Ag2MgPdF6 (C2/m)
functional: HSE06 hybrid DFT
calculated least direct gap: 3.29 eV
calculated band gap with spin-orbit coupling: 3.19 eV

Na3Al(SO4)3 (No. 148)
functional: r2SCAN meta-GGA
mean Bader basin volume (Na): 9.0 Å³
mean Bader basin volume (Al): 3.2 Å³
mean Bader basin volume (S): 3.4 Å³
mean Bader basin volume (O): 15.6 Å³